At the r2SCAN+D3(BJ) level, titanium tritelluride (P21/m, No. 11) shows a ρ_calc of 6.605 g/cm³, a mean nearest-neighbour distance of 2.809 Å, a length of lattice vector a of 5.889 Å, a unit-cell edge length b of 3.744 Å, a cell parameter along the c axis of 9.957 Å and a β angle of the conventional unit cell of 99.45 °.